DFT results

r2SCAN with spin–orbit coupling gives holes in Br1 N1 O3 (P212121, No. 19) a thermopower at 600 K for a doping level of 1e+18 cm⁻³ of 693 uV/K, a thermopower at 600 K for a doping level of 1e+19 cm⁻³ of 495 uV/K, a thermopower at 600 K for a doping level of 1e+20 cm⁻³ of 301 uV/K and a thermopower at 600 K for a doping level of 1e+21 cm⁻³ of 138 uV/K.
r2SCAN with spin–orbit coupling predicts that electron transport in alpha-ThCl4 (remark: The electrons are so heavy that they may hop rather than move in bands, which the calculation assumes) has a thermopower at 600 K for a doping level of 1e+18 cm⁻³ of -888 uV/K, a thermopower at 600 K for a doping level of 1e+19 cm⁻³ of -690 uV/K, a thermopower at 600 K for a doping level of 1e+20 cm⁻³ of -491 uV/K and a thermopower at 600 K for a doping level of 1e+21 cm⁻³ of -293 uV/K.
r2SCAN with spin–orbit coupling gives holes in La2 O7 Ti2 (Cmc21, No. 36) a thermopower at 600 K for a doping level of 1e+18 cm⁻³ of 784 uV/K, a thermopower at 600 K for a doping level of 1e+19 cm⁻³ of 585 uV/K, a thermopower at 600 K for a doping level of 1e+20 cm⁻³ of 387 uV/K and a thermopower at 600 K for a doping level of 1e+21 cm⁻³ of 193 uV/K.
HSE06 with spin–orbit coupling predicts that electrons in SrZn2Sb2 (P-3m1) has a thermopower at 600 K for a doping level of 1e+18 cm⁻³ of -123 uV/K, a thermopower at 600 K for a doping level of 1e+19 cm⁻³ of -203 uV/K and a thermopower at 600 K for a doping level of 1e+20 cm⁻³ of -86 uV/K.
r2SCAN with spin–orbit coupling gives electron transport in N2 Na1 Nb1 (R-3m, No. 166) (remark: The undoped crystal's own electrons and holes change the coefficient by 10 μV/K or more up to 10¹⁸ per cm³ at 900 K, and the second set's often at heavier doping and lower temperature too. Those values hang on the gap, and on giving electrons and holes the same relaxation time. r2SCAN usually makes a gap too narrow. HSE06 gives these bands a gap of 1.88 eV) a thermopower at 600 K for a doping level of 1e+18 cm⁻³ of -656 uV/K, a thermopower at 600 K for a doping level of 1e+19 cm⁻³ of -458 uV/K, a thermopower at 600 K for a doping level of 1e+20 cm⁻³ of -266 uV/K and a thermopower at 600 K for a doping level of 1e+21 cm⁻³ of -119 uV/K.
r2SCAN with spin–orbit coupling predicts that holes in Bi1 Sb3 Te6 (R-3m, No. 166) (remark: The undoped crystal's own electrons and holes change the coefficient by 10 μV/K or more up to 10¹⁸ per cm³ at 300 K, up to 10¹⁹ at 600 K and up to 10²⁰ at 900 K, and the second set's often at heavier doping and lower temperature too. Those values hang on the gap, and on giving electrons and holes the same relaxation time. r2SCAN usually makes a gap too narrow. HSE06 gives these bands a gap of 0.14 eV) has a thermopower at 600 K for a doping level of 1e+18 cm⁻³ of 68 uV/K, a thermopower at 600 K for a doping level of 1e+19 cm⁻³ of 140 uV/K, a thermopower at 600 K for a doping level of 1e+20 cm⁻³ of 180 uV/K and a thermopower at 600 K for a doping level of 1e+21 cm⁻³ of 52 uV/K.
r2SCAN with spin–orbit coupling gives holes in CdI2-type SiS2 (P-3m1) a thermopower at 600 K for a doping level of 1e+18 cm⁻³ of 770 uV/K, a thermopower at 600 K for a doping level of 1e+19 cm⁻³ of 572 uV/K, a thermopower at 600 K for a doping level of 1e+20 cm⁻³ of 374 uV/K and a thermopower at 600 K for a doping level of 1e+21 cm⁻³ of 185 uV/K.
HSE06 with spin–orbit coupling predicts that holes in Cu3SbSe4 (I-42m) has a thermopower at 600 K for a doping level of 1e+18 cm⁻³ of 3 uV/K, a thermopower at 600 K for a doping level of 1e+19 cm⁻³ of 8 uV/K, a thermopower at 600 K for a doping level of 1e+20 cm⁻³ of 60 uV/K and a thermopower at 600 K for a doping level of 1e+21 cm⁻³ of 85 uV/K.
HSE06 with spin–orbit coupling gives holes in Sr2LaTa3O11 (Immm) a thermopower at 600 K for a doping level of 1e+18 cm⁻³ of 722 uV/K, a thermopower at 600 K for a doping level of 1e+19 cm⁻³ of 524 uV/K, a thermopower at 600 K for a doping level of 1e+20 cm⁻³ of 327 uV/K and a thermopower at 600 K for a doping level of 1e+21 cm⁻³ of 149 uV/K.
r2SCAN with spin–orbit coupling gives holes in F6 Rh1 Sc1 (R-3, No. 148) (remark: The holes are so heavy that they may hop rather than move in bands, which the calculation assumes) a thermopower at 600 K for a doping level of 1e+18 cm⁻³ of 875 uV/K, a thermopower at 600 K for a doping level of 1e+19 cm⁻³ of 677 uV/K, a thermopower at 600 K for a doping level of 1e+20 cm⁻³ of 478 uV/K and a thermopower at 600 K for a doping level of 1e+21 cm⁻³ of 280 uV/K.
r2SCAN with spin–orbit coupling gives holes in Ba1 Sn2 (P-3m1, No. 164) (remark: The undoped crystal's own electrons and holes change the coefficient by 10 μV/K or more up to 10¹⁹ per cm³ at 300 K, up to 10²⁰ at 600 K and up to 10²⁰ at 900 K, and the second set's often at heavier doping and lower temperature too. Those values, of which some even have their sign reversed, hang on the overlap, and on giving electrons and holes the same relaxation time. r2SCAN can close a real gap. HSE06 gives these bands no gap) a thermopower at 600 K for a doping level of 1e+18 cm⁻³ of 20 uV/K, a thermopower at 600 K for a doping level of 1e+19 cm⁻³ of 33 uV/K and a thermopower at 600 K for a doping level of 1e+20 cm⁻³ of 78 uV/K.
HSE06 with spin–orbit coupling gives electron transport in F1 O3 Se1 Y1 (P21/m, No. 11) a thermopower at 600 K for a doping level of 1e+18 cm⁻³ of -679 uV/K, a thermopower at 600 K for a doping level of 1e+19 cm⁻³ of -480 uV/K, a thermopower at 600 K for a doping level of 1e+20 cm⁻³ of -286 uV/K and a thermopower at 600 K for a doping level of 1e+21 cm⁻³ of -116 uV/K.
HSE06 with spin–orbit coupling predicts that electron transport in Ba2 P1 Sb1 Zn1 (P21/m, No. 11) has a thermopower at 600 K for a doping level of 1e+18 cm⁻³ of -656 uV/K, a thermopower at 600 K for a doping level of 1e+19 cm⁻³ of -459 uV/K, a thermopower at 600 K for a doping level of 1e+20 cm⁻³ of -264 uV/K and a thermopower at 600 K for a doping level of 1e+21 cm⁻³ of -91 uV/K.
r2SCAN with spin–orbit coupling predicts that holes in Cs2 F6 Ti1 (Fm-3m, No. 225) (remark: The holes are so heavy that they may hop rather than move in bands, which the calculation assumes) has a thermopower at 600 K for a doping level of 1e+18 cm⁻³ of 920 uV/K, a thermopower at 600 K for a doping level of 1e+19 cm⁻³ of 722 uV/K, a thermopower at 600 K for a doping level of 1e+20 cm⁻³ of 523 uV/K and a thermopower at 600 K for a doping level of 1e+21 cm⁻³ of 324 uV/K.
r2SCAN with spin–orbit coupling predicts that holes in In1 La2 O6 Y1 (P21/c, No. 14) has a thermopower at 600 K for a doping level of 1e+18 cm⁻³ of 769 uV/K, a thermopower at 600 K for a doping level of 1e+19 cm⁻³ of 571 uV/K, a thermopower at 600 K for a doping level of 1e+20 cm⁻³ of 375 uV/K and a thermopower at 600 K for a doping level of 1e+21 cm⁻³ of 190 uV/K.
r2SCAN with spin–orbit coupling predicts that holes in Ga3 In1 Sb4 (P-43m, No. 215) (remark: The undoped crystal's own electrons and holes change the coefficient by 10 μV/K or more up to 10¹⁹ per cm³ at 300 K, up to 10¹⁹ at 600 K and up to 10¹⁹ at 900 K, and the second set's often at heavier doping and lower temperature too. Those values, of which some even have their sign reversed, hang on the gap, and on giving electrons and holes the same relaxation time. r2SCAN can close a real gap) has a thermopower at 600 K for a doping level of 1e+18 cm⁻³ of -36 uV/K, a thermopower at 600 K for a doping level of 1e+19 cm⁻³ of 187 uV/K and a thermopower at 600 K for a doping level of 1e+20 cm⁻³ of 128 uV/K.
r2SCAN with spin–orbit coupling gives electron transport in Pt1 Si1 Ti1 (Pnma, No. 62) (remark: The undoped crystal's own electrons and holes change the coefficient by 10 μV/K or more up to 10²⁰ per cm³ at 300 K, up to 10²¹ at 600 K and up to 10²¹ at 900 K, and the second set's often at heavier doping and lower temperature too. Those values, of which some even have their sign reversed, hang on the overlap, and on giving electrons and holes the same relaxation time. HSE06 gives these bands no gap) a thermopower at 600 K for a doping level of 1e+18 cm⁻³ of 13 uV/K, a thermopower at 600 K for a doping level of 1e+19 cm⁻³ of 13 uV/K, a thermopower at 600 K for a doping level of 1e+20 cm⁻³ of 5 uV/K and a thermopower at 600 K for a doping level of 1e+21 cm⁻³ of -49 uV/K.
r2SCAN with spin–orbit coupling predicts that holes in H2 Li2 Pt1 (Immm, No. 71) (remark: The undoped crystal's own electrons and holes change the coefficient by 10 μV/K or more up to 10²¹ per cm³ at 300 K, up to 10²¹ at 600 K and up to 10²¹ at 900 K, and the second set's often at heavier doping and lower temperature too. Those values hang on the overlap, and on giving electrons and holes the same relaxation time. r2SCAN can close a real gap. HSE06 gives these bands no gap) has a thermopower at 600 K for a doping level of 1e+18 cm⁻³ of 12 uV/K, a thermopower at 600 K for a doping level of 1e+19 cm⁻³ of 11 uV/K, a thermopower at 600 K for a doping level of 1e+20 cm⁻³ of 11 uV/K and a thermopower at 600 K for a doping level of 1e+21 cm⁻³ of 5 uV/K.
HSE06 with spin–orbit coupling gives holes in pseudowollastonite-type BaGeO3 (C2/c, No. 15) (remark: The holes are so heavy that they may hop rather than move in bands, which the calculation assumes) a thermopower at 600 K for a doping level of 1e+18 cm⁻³ of 810 uV/K, a thermopower at 600 K for a doping level of 1e+19 cm⁻³ of 612 uV/K, a thermopower at 600 K for a doping level of 1e+20 cm⁻³ of 413 uV/K and a thermopower at 600 K for a doping level of 1e+21 cm⁻³ of 216 uV/K.
HSE06 with spin–orbit coupling gives electron transport in beta-In2S3 a thermopower at 600 K for a doping level of 1e+18 cm⁻³ of -371 uV/K, a thermopower at 600 K for a doping level of 1e+19 cm⁻³ of -185 uV/K and a thermopower at 600 K for a doping level of 1e+20 cm⁻³ of -57 uV/K.
HSE06 with spin–orbit coupling gives holes in B3 In1 O6 (C2, No. 5) a thermopower at 600 K for a doping level of 1e+18 cm⁻³ of 731 uV/K, a thermopower at 600 K for a doping level of 1e+19 cm⁻³ of 533 uV/K, a thermopower at 600 K for a doping level of 1e+20 cm⁻³ of 337 uV/K and a thermopower at 600 K for a doping level of 1e+21 cm⁻³ of 156 uV/K.
r2SCAN with spin–orbit coupling predicts that holes in ErHCl (R-3m) (remark: The undoped crystal's own electrons and holes change the coefficient by 10 μV/K or more up to 10²⁰ per cm³ at 300 K, up to 10²⁰ at 600 K and up to 10²¹ at 900 K, and the second set's often at heavier doping and lower temperature too. Those values, of which some even have their sign reversed, hang on the overlap, and on giving electrons and holes the same relaxation time. r2SCAN can close a real gap. In the DFT code and without spin-orbit coupling, HSE06 gives these bands no gap) has a thermopower at 600 K for a doping level of 1e+18 cm⁻³ of -33 uV/K, a thermopower at 600 K for a doping level of 1e+19 cm⁻³ of -33 uV/K, a thermopower at 600 K for a doping level of 1e+20 cm⁻³ of -31 uV/K and a thermopower at 600 K for a doping level of 1e+21 cm⁻³ of 12 uV/K.
HSE06 with spin–orbit coupling predicts that electrons in SiO2 (P21/c) has a thermopower at 600 K for a doping level of 1e+18 cm⁻³ of -502 uV/K, a thermopower at 600 K for a doping level of 1e+19 cm⁻³ of -306 uV/K and a thermopower at 600 K for a doping level of 1e+20 cm⁻³ of -130 uV/K.
r2SCAN with spin–orbit coupling gives electrons in Pb2ZrTiO6 (R3m) a thermopower at 600 K for a doping level of 1e+18 cm⁻³ of -765 uV/K, a thermopower at 600 K for a doping level of 1e+19 cm⁻³ of -567 uV/K, a thermopower at 600 K for a doping level of 1e+20 cm⁻³ of -370 uV/K and a thermopower at 600 K for a doping level of 1e+21 cm⁻³ of -183 uV/K.